DFT results

## InAg2Au (No. 139), neutral Va(Au) center, supercell of 36 atoms
HLE17 results
near-Fermi-level density of states (DOS, window half-width ≈ 0.4 eV): 0.295 states/eV per atom